First-principles data

At the HSE06 level, an O vacancy with 2 Y in place of 2 Hf beside it near the interface of amorphous HfO2 on amorphous In2O3 (0.0 Å into the amorphous HfO2 from interface 1) (remark: one site in one model; a lower structure may be missing; a hybrid's energy for a metal is a doubtful reference; not checked against measurements) shows a passivation reaction energy (negative if exothermic) exchanging atoms with hcp Y and hcp Hf (Fermi level at mid-gap of amorphous In2O3) of 3.75 eV. At the HISS level, an O vacancy with 2 Y substituting for 2 neighboring Hf near the a-HfO2/a-InGaZnO4 interface (0.0 Å from interface 1 on the amorphous HfO2 side) (remark: one site in one model; includes a wider rearrangement of the stack; a lower structure may be missing; a nearby site is lower; a lower state of another sort isn't counted; a hybrid's energy for a metal is a doubtful reference; not checked against measurements) shows a passivation reaction energy (negative if exothermic) exchanging atoms with hcp Y and hcp Hf (Fermi level at mid-gap of amorphous InGaZnO4) of 4.39 eV.